Simulation summary

r2SCAN meta-GGA predicts that Ti4NbCo in C2/m, #12 has an E_form of 0.0 eV atom⁻¹.
r²SCAN+U predicts that NH4NaMnP2O7·3H2O in Cc, #9 has an energy separation to the next valence band of the same spin of 0.13 eV.
r2SCAN meta-GGA gives LaAgCdF6 in P42nm an energy above the ground-state hull of 136 meV/atom, a cohesive energy (E_coh) of 4.42 eV atom⁻¹ and a crystallographic density D_x of 4.96 g cm⁻³.
r2SCAN meta-GGA gives SrMg6Zn6 in Immm a 450 nm reflectance of 79 %, a 550 nm reflectance of 79 %, a 633 nm reflectance of 80 % and a 650 nm reflectance of 80 %.
r²SCAN+U shifted to the HSE06 gap gives Sr4Ti3VO12 in I4/mmm, #139 an absorption coefficient at 589 nm from direct transitions of 0.00 per μm and a η_max of an ideal 0.5 μm thick solar cell (direct transitions only) of 5.3 %.
r2SCAN meta-GGA predicts that PbHfGeO5 in C2/c, #15 has an energy above the ground-state hull of 12 meV/atom, a cohesive energy (E_coh) of 5.85 eV atom⁻¹, a crystallographic density D_x of 7.84 g cm⁻³ and a ΔE_f with SOC of -2.399 eV atom⁻¹.
r2SCAN meta-GGA predicts that FeAu3 in P4/mmm has a real part of the relative permittivity at 633 nm of -16 and an imaginary part of the dielectric function at 633 nm of 17.
r2SCAN meta-GGA gives Pt6B in Fddd, #70 (remark: metallic, and in good metals electrons carry most of the heat) a Pugh ratio (K/G) of 7.41, a longitudinal wave velocity of 3.88 km/s, a v_t of 1.31 km/s, a mean sound speed of 1.49 km/s, a T_D of 183 K and a minimum lattice thermal conductivity κ_min of 0.61 W/mK.